## ordered SnSe0.5Te0.5 (Pmmn, No. 59)
PBEsol results
lattice constant a: 4.324 Å
cell length b: 6.141 Å
lattice parameter c: 8.640 Å
crystal density: 6.427 g/cm³
average distance from each atom to its closest neighbor: 2.999 Å

## Cd5Hg2S6Se (Imm2), -2% uniaxial strain along [100]
Stillinger-Weber (force field) results
strain energy E_s: 2.922 meV per atom
σ_uniaxial (tensile > 0): -1.843 GPa

## MgPbS2 (C2/m)
PET-OMAD-S (machine-learned potential) results
remark: without LO-TO splitting
highest-frequency Γ mode without LO–TO splitting: 265 cm^-1

## La2Se3 (P-3m1, No. 164)
DSH results
theoretical electronic band gap: 2.88 eV
experiment: La2Se3 (I-43d): band gap 2.3 eV

## ordered W0.4Mo0.6N (P-6m2, No. 187)
PBEsol results
remark: without LO-TO splitting
highest-frequency Γ mode without LO–TO splitting: 497 cm^-1

## PbHg3ZnS5 (R3m, No. 160)
MACE-MPA-0 (machine-learned potential) results
volume per atom: 27.2 Å^3/atom

## Ba2Mg3Si (R-3m, No. 166)
HSEsol results
remark: without LO-TO splitting
highest-frequency Γ mode without LO–TO splitting: 287 cm^-1

## Na2CdCl4 (Cmmm, No. 65)
WC results
volume per atom: 25.1 Å^3/atom

## Cd2HgZnSe3S (Pmm2, No. 25), (001)-plane biaxial strain: +2.4%
PBEsol results
theoretical min. direct gap: 0.215 eV

## LiIn2AlCl6 (Fm-3m, No. 225)
PBEsol results
bulk modulus B: 31 GPa

## CaCu4As2 (R-3m, No. 166)
PET-OMAD-S (machine-learned potential) results
volume per atom: 15.5 Å^3/atom

## AlTe (R3m, No. 160)
r2SCAN+D3(BJ) results
lowest ω_opt(Γ) (< 0 if imaginary): 51.05 cm^-1
average κ_L at room temperature: 17.28 W/m-K
lattice contribution to the thermal conductivity normal to the c axis at room temperature: 25.13 W/m-K
orientation-averaged phonon thermal conductivity at room temperature for isotopically pure material: 19.62 W/m-K

## ordered Zn0.5Cd0.5Se (P3m1, No. 156), 4:4 superlattice
PBEsol results
volume per atom: 25.2 Å^3/atom

## NiAs-type BaO (P63/mmc, No. 194), [1-100] axis strained uniaxially by -2.4%
HSE06 results
theoretical electronic band gap: 3.82 eV
experiment: unstrained BaO (Fm-3m): band gap 3.8 eV

## Rb4IrO4 (C2/m, No. 12)
PBEsol+SOC results
magnetic moment: 0.29 μB per atom

## Ca4AsPO (I4mm, No. 107)
AM05 results
volume per atom: 21.9 Å^3/atom